- tetragonal RuO2 [#136], migration of the B interstitial, at the highest saddle for diffusion along [001], B next to 4 O: r2SCAN meta-GGA (remark: run without spin, though r2SCAN would give the crystal moments) partial charge on boron from Bader analysis 2.36 e, QTAIM atomic basin volume of B 1.3 Å³
- B atom dissolved interstitially in amorphous W64B20N16, relaxed from the largest voids, mean over sites: r2SCAN meta-GGA (remark: a learned potential made the glass) Bader charge of B at rest -0.36 e, atomic volume of B at its relaxed site from Bader analysis 7.9 Å³, local moment on the B atom at its resting site 0 Bohr magnetons, equilibrium distance between B and the closest atom 1.70 Å